First-principles data

crystal	space group	theory	remark	ΔH$_{mix}$ relative to AcSBr (P4/nmm) and AcSeBr (P4/nmm) [meV atom⁻¹]
Ac$_{2}$SeSBr$_{2}$	#115	HSE12s	doubtful: it includes the strain energy of another functional's geometry	11.00